DFT results

Task: estimate the r²SCAN result for Al on In's site with added F near the interface of amorphous HfO2 on amorphous In2O3 (3.0 Å into the amorphous In2O3 from interface 1) (remark: one site in one model; shallow levels aren't counted; includes a wider rearrangement of the stack).
Answer: q(E_F = E_VBM), a-In2O3 1 e and equilibrium charge state at E_F = E_C in a-In2O3 -1 e